1. WMoN (space group I41md), (110) slab, 6.0 Å film: r2SCAN meta-GGA work function 4.17 eV
2. hexagonal tantalum disilicide, (0001) slab, 11.0 Å film: GGA-PBEsol work function 4.28 eV; vs measured: TaSi2 (P6222): work function 4.71 eV (298 K)
3. Ni2In3 (space group P-3m1), (0001) slab, 15.9 Å film: GGA-PBE work function 4.00 eV
4. C40 chromium disilicide (space group P6222), (0001) slab, 10.6 Å film: GGA-PBE (remark: doubtful) work function 4.25 eV; vs measured: CrSi2 (P6222): work function 3.7 eV
5. SrCdSi3 (space group I4mm), (100) slab, 7.0 Å film: revPBE+D3(BJ) work function 3.45 eV
6. NbP (space group I41md), (110) surface, 12.9 Å film: GGA-PBE work function 3.96 eV
7. VSn2S6 (space group C2/m), sheet, 1 layer: PBE+D3(BJ) work function 5.98 eV
8. GeSb2Te4 (GST124), point defect In_Ge in a sheet, 1 in 4: GGA-PBEsol work function 4.50 eV
9. LiNiO2 (lithium nickel oxide) (space group I41/amd), (001) slab, 8.3 Å film: GGA-PBE work function 4.86 eV
10. Ta3Ge4Si2 (space group C2), (001) slab, 20.0 Å film: GGA-PBEsol work function 4.38 eV
11. MnRuP2 (space group Pmn21), (100) surface, 7.4 Å film: GGA-PBEsol (remark: doubtful) work function 4.83 eV
12. LaY (space group P3m1), (11-20) slab, 3.7 Å film: GGA-PBE work function 2.78 eV
13. C2Si (space group P3m1), (11-20) slab, 7.4 Å film: GGA-PBE work function 4.84 eV
14. TaC (tantalum carbide), thin (110)-oriented layer, about 8 Å thick, with W for the outermost Ta: GGA-PBEsol work function 4.81 eV
15. NaAgCo2O4 (space group C2/m), (010) slab, 7.2 Å film: GGA-PBEsol work function 3.80 eV
16. C54-titanium disilicide, (001) slab, 8.6 Å film: revPBE work function 3.55 eV; vs measured: TiSi2 (Fddd): work function 3.95 eV
17. FeB-type titanium monosilicide, (010) slab, 5.4 Å film: DFT-LDA work function 4.34 eV
18. NiCu, thin (11-20)-oriented layer, about 7 Å thick ({110} on the underlying cubic axes): r2SCAN meta-GGA work function 4.33 eV
19. CsC8 (cesium graphite) (space group P6/mmm), (10-10) slab, 17.2 Å film: GGA-PBEsol work function 2.86 eV
20. PdAu2 (space group Cmcm), (001) surface, 8.2 Å film: GGA-PBE work function 5.20 eV
21. NbS2 (niobium disulfide) (space group P63mc), 2D form, 2 layers: DFT-LDA work function 5.56 eV
22. hcp rhodium (space group P63/mmc), (0001) slab, 6.5 Å film: DFT-LDA work function 5.55 eV; vs measured: Rh (Fm-3m): work function 4.65 eV (mean of literature values, surface cleanliness less certain)
23. Li3Ag (space group Fm-3m), (110) slab, 6.8 Å film: GGA-PBEsol work function 3.45 eV
24. IrCoGeSi (space group P21), (001) slab, 14.1 Å film: GGA-PBEsol work function 4.98 eV